Simulation summary

ωB97X-D3(BJ) gives the gas-phase ligand exchange RhCl3 + Si(CH3)3(N(CH3)2) → Rh(N(CH3)2)Cl2 + SiCl(CH3)3 (remark: a ground state's spin is unsure) a Rh–N internuclear separation for the new bond in the first-listed product of 1.86 Å, a Mayer bond index for the Rh-N bond formed in the first product of 1.03 and a Hirshfeld atomic charge of rhodium in product 1 of 0.41 e.